First-principles data

wurtzite GaN, Mn-H pair (Mn(Ga)–H(i)), S = 5/2 center, net charge 0, symmetry ~C3v by DFT-HSE06 -> total net spin on gallium atoms 0.10 electrons, total net spin on hydrogen atoms 0.11 electrons, total net spin on manganese atoms 4.41 electrons, total net spin on nitrogen atoms 0.38 electrons